Calculated properties

- single oxygen vacancy with 2 extra H near the amorphous SiO2/amorphous InGaZnO4 heterointerface (model 2), z = 0.4 Å into amorphous SiO2, with z = 0 at interface 1: HSE06 (remark: one site in one model; includes a wider rearrangement of the stack; an unsure charge correction; not checked against measurements) binding energy (positive if bound) relative to 2 free H atoms (charge +2 before and after) 6.96 eV
- an As vacancy with added 2 H near the interface of Al2O3 on Ga-terminated GaAs(001), 1.7 Å into the GaAs from interface 1, the upper cation-terminated (001) face of GaAs against Al2O3: r2SCAN (remark: one site in one model; the defect moves or rebonds away from this site; includes a wider rearrangement of the stack; a lower state of another sort isn't counted; not checked against measurements) binding energy (positive if bound) relative to 2 free H atoms (charge +1 before and after) 5.21 eV, binding energy (positive if bound) relative to 2 free H atoms (Fermi level at the VBM of GaAs) 5.21 eV, binding energy (positive if bound) relative to 2 free H atoms (Fermi level at mid-gap of GaAs) 5.79 eV